Formula & Case & Functional & Remark & E$_{ads}$ before reaction (negative = bound) [eV] & Reaction energy ΔE, separated reactants → separated products [eV] & pre-desorption reaction energy, from separated reactants to adsorbed products [eV] & Energy cost of desorbing the gaseous product from the surface [eV] \\
\hline
hydroxylated (101) surface of α-cristobalite SiO$_{2}$, 4.9 OH nm⁻², all single silanols & reaction O-H* + Ni(dmamp)2 → O-Ni(dmamp)* + Hdmamp (first ligand exchange; dmamp = 1-dimethylamino-2-methyl-2-propoxo), surface cell area 1.63 nm² & rev-vdW-DF2//r2SCAN+rVV10 & not checked against measurements & -1.65 & 0.38 & -0.58 & 0.95 \\